Computed values

With DFT (PBEsol), we obtain for a slab cut parallel to the (11-20) plane of LaSr2Te3 (~9 Å slab cut parallel to {110} of the cubic parent structure, with Pb occupying the outermost Sr sites) an E_vac − E_F of 3.77 eV.

Calculations on the (100) surface of Fr2MoOCl5 (I4mm) (7.3 Å film) with HSE06 hybrid DFT yield a computed E_gap of 2.86 eV.